| Compound | Space group | System | Theory | Remark | Result | experimental value |
|---|---|---|---|---|---|---|
| 4H-SiC | P63mc, #186 | under biaxial strain of +2% in the (11-20) plane, other dimensions fixed | GGA-PBE | - | directional harmonic mean hole mass ⟨1/m_h*⟩⁻¹ 0.642 m_0; E(ε) − E(0) 13.96 meV per atom; average in-plane stress (tensile positive) 10.34 GPa | unstrained SiC (4H, P63mc): hole mass 1 m_e (density-of-states) |
| HfZrTi2O8 | C2/m | -0.5% biaxial strain in the (100) plane | LAK | - | directional harmonic mean hole mass ⟨1/m_h*⟩⁻¹ 2.020 m_0 | - |
| Pb3SSeTe | P3m1, #156 | - | WC | doubtful | directional harmonic mean hole mass ⟨1/m_h*⟩⁻¹ 0.102 m_0 | - |
| HfZrS4 | P-4m2 | - | WC | - | directional harmonic mean hole mass ⟨1/m_h*⟩⁻¹ 0.371 m_0 | - |